| crystal | measured | theory | C44 [GPa] | Poisson's ratio (Hill) | polycrystalline longitudinal sound velocity [km/s] | polycrystalline shear wave velocity [km/s] | Debye temperature (elastic) [K] |
|---|---|---|---|---|---|---|---|
| fcc platinum | C44 = 76.5 GPa (fcc), Poisson's ratio = 0.39, longitudinal speed of sound = 3.96 km/s (polycrystal, 293 K), transverse speed of sound = 1690 m/s (fcc), Debye temperature = 230 K (approximate value) | LDA | 85.29 | 0.392 | 4.311 | 1.815 | 249.4 |